Crystal, System, Functional, Remark, Isotropic hyperfine interaction with the indium-115 nucleus [MHz], Smallest-magnitude eigenvalue of the In-115 hyperfine matrix [MHz], Principal ¹¹⁵In hyperfine coupling constant of intermediate magnitude [MHz], A_max(¹¹⁵In) (hyperfine principal value of largest magnitude) [MHz]
non-crystalline InGaZnO₄, "In atom (neighbours O at 2.11, 2.16, 2.16, 2.18 and 2.27 Å; nearest metal Zn at 3.05 Å; 2.26 Å from the defect) at an O vacancy (charge +1; the missing O was bonded to 3 In and 1 Ga; nearest metals In at 2.1 Å, In at 2.3 Å, Ga at 2.3 Å, In at 2.5 Å and Ga at 3.4 Å)", LAK on r2SCAN geometries, not checked against measurements; a learned potential made the glass; it may ionize in a larger cell; the isotropic part lacks core polarization; this form is never the stable one in HSE06, 764, 746, 747, 800